We ran r²SCAN on an O atom (bonded to 1 In and 3 Zn; 3.91 Å from the defect) at interstitial H (charge +1; as a hydroxyl; nearest metals Zn at 2.3 Å, Zn at 2.5 Å, Zn at 2.5 Å, In at 2.6 Å and Zn at 2.7 Å) in amorphous In-Zn-O with In:Zn = 1:2 (remark: not checked against measurements; a learned potential made the glass; without the cell's charged background, about 0.2 eV higher per unit of positive charge; with the core hole its sign may differ) and found that its initial-state contribution to the O 1s binding energy shift from the average over O atoms in the defect-free film is 0.54 eV and its O 1s binding energy shift without final-state effects, relative to the same atom in the absence of the defect is 0.21 eV.
When interstitial Rh in amorphous Hf<sub>2</sub>Si<sub>2</sub>O<sub>5</sub>N<sub>2</sub> (charge state +1, E<sub>F</sub> at midgap, averaged over the lowest-energy site of each cell) is calculated with r²SCAN+rVV10 on r²SCAN geometries (remark: not checked against measurements; a learned potential made the glass), the formation energy in the Rh-rich limit (bulk Rh reference) is 1.94 eV and the incorporation energy relative to an isolated Rh atom is -3.85 eV.
When an ordered monolayer of the aminosilane C16H37NSi (O-H* + R-SiMe2(NMe2) → O-SiMe2R* + HNMe2, R = dodecyl) on hydroxylated rutile SnO2(110), with 4.7 terminal OH and 4.7 bridging OH per nm² (molecular coverage 3.11 nm⁻², 2 per periodic cell) is calculated with r²SCAN+rVV10 on rev-vdW-DF2 geometries (remark: this kind of calculation missed its lab check; sensitive to the slab's thickness; such changes were mostly too negative), the work function change upon coating (vacuum level shift, no band bending) is -0.33 eV.
We ran B3LYP-D4/C-PCM on the first transition state in the aqueous cleavage of the Si-C bond of Si(OH)3-CH3 (a cluster model of a low-k organosilicate) by acid hydrolysis with H3O⁺ (no further explicit waters, etchant at 1 mol/L, direct path with no adduct; at this point: H transfer) and found that its Si-C bond distance (bond to the leaving group) is 1.962 Å and its imaginary frequency magnitude is 688 cm^-1.